Simulation summary

B2 TaW / DFT-LDA / electronic density of states near the Fermi level (within about 0.2 eV): 0.707 states/eV per atom / average v$_F$: 6.973 10⁵ m/s
wurtzite AlP (P63mc) / DFT (PBEsol) / lattice parameter along the a axis: 3.859 Å / lattice parameter c: 6.336 Å / ρ$_{calc}$: 2.355 g/cm3 / average distance from each atom to its closest neighbor: 2.365 Å / minimum distance between any two atoms: 2.365 Å; vs measured: AlP (F-43m): density 2.41 g/cm³
CoPt$_3$Al$_6$ intermetallic (P3m1, #156) / DFT (PBEsol) / lattice parameter along the a axis: 4.139 Å / lattice parameter c: 10.27 Å
(001)-oriented iron tellurate surface (P4$_2$/mnm, #136), film 4.5 angstroms in thickness / PBE+U (remark: not the ground state; doubtful: it includes the strain energy of another functional's geometry) / surface energy: 1.62 J/m²
As1 Au6 P1 S6 (R3, #146) / PET-MAD-S 1.6 (machine-learned potential) / transverse elastic wave velocity in the polycrystal: 1.064 km/s / Debye temperature from elastic constants: 127.2 K
δ-CsPbI3 (Pnma), (010) surface, 9.5 Å film / revPBE (remark: doubtful: it includes the strain energy of another functional's geometry) / surface energy: 0.08 J/m²
C1 Ge2 Si3 (Cm, #8), B$_{\mathrm{C}}$ defect (site 2 of 2), sublattice concentration 1/6 / DFT (PBEsol) / substitution energy E$_{sub}$: -0.71 eV
ordered In$_{0.5}$Al$_{0.5}$As$_{0.5}$P$_{0.5}$ (Pmm2, #25), neutral V$_{\mathrm{As}}$ defect, 32-atom simulation cell, with respect to the elemental phases / r2SCAN meta-GGA (remark: doubtful: it includes the strain energy of another functional's geometry) / ΔE$_f$: 3.35 eV
TiVO$_4$ (titanium vanadium oxide) (Cmmm, #65), (010) face, film 13.2 angstroms in thickness / r2SCAN meta-GGA / net magnetic moment μ: 0.17 μB/atom
Ti3O2 (R-3c), (10-11) surface, 4.2 Å film / DFT (PBE) / electronic density of states near the Fermi level (within about 0.2 eV): 0.739 states/eV per atom
magnesium metagermanate (C2/m, #12) / DFT (PBEsol) (remark: doubtful) / hole conductivity effective mass (directional harmonic mean): 7.468 m_0
Bi1 Sb1 Te3 (R3m, #160), atomically thin sheet, 3-layer / PBE+D3(BJ) / calculated lowest direct band-gap energy E$_{dir}$: 0.333 eV